Simulation summary

Calculations on nitrogen-doped t-ZrO2 (P42/nmc), anion-site dopant fraction 3.12%, compensating oxygen-vacancy fraction 1.56% of O sites (Zr32O61N2 cell, energetically most favorable orientation of this phase when held to the polar phase's (001) plane at -2% equibiaxial strain) with r2SCAN+rVV10 yield a volume per cation site of 33.30 Å³ and a mean in-plane stress (positive if tensile) of -2.9 GPa.

Calculations on Al/Nb co-substituted Pca2₁ ZrO2 (Al on 12.5% of cation sites, Nb on 12.5% of cation sites) (no applied stress, one quasirandom Zr24Al4Nb4O64 supercell, lowest-energy route found for polarity inversion of 32 f.u., path unconstrained) with r2SCAN+rVV10 yield a volume per cation site (at the transition state) of 33.48 Å³ and a theoretical band gap (at the transition state) of 3.4 eV.

Calculations on wurtzite AlN with Mg on 8.33% of the cation sites and Ta on 4.17% of the cation sites (stress-free, one quasi-random Al42Mg4Ta2N48 cell, uniform polarization reversal through the layered hexagonal structure) with r2SCAN+rVV10 yield a volume per cation site (at the transition state) of 20.23 Å³, a c/a ratio (at the transition state) of 1.307 and a theoretical band gap (at the transition state) of 2.1 eV.

Calculations on orthorhombic antipolar HfO2 (space group No. 61, Pbca) containing silicon on 9.38% of its cation sites (σ = 0, single SQS configuration, Hf29Si3O64) with r2SCAN+rVV10 yield a volume per cation site of 32.35 Å³.